Computed values

Task: estimate the optB88-vdW//rev-vdW-DF2 result for N2 adsorbed on the Ni(111) surface (remark: the same calculation in rev-vdW-DF2 missed its lab check on binding energies).
Answer: G_ads (harmonic), 10 Pa, 200 °C 0.55 eV, G_ads (harmonic), 10 Pa, 300 °C 0.76 eV and G_ads (harmonic), 10 Pa, 400 °C 0.98 eV

Task: estimate the HSE06 on r2SCAN geometries result for an In atom (bonded to 5 O; to 6 O without the defect; 2.68 Å from the defect) at an O vacancy (charge +2; the missing O was bonded to 4 In; nearest metals In at 2.1 Å, In at 2.2 Å, In at 2.5 Å, In at 2.7 Å and Ga at 3.7 Å) in amorphous InGaO_x (In/Ga = 1/1) (remark: such values missed their lab check, which had only other elements; a learned potential made the glass).
Answer: ¹¹⁵In quadrupolar coupling constant C_Q -172 MHz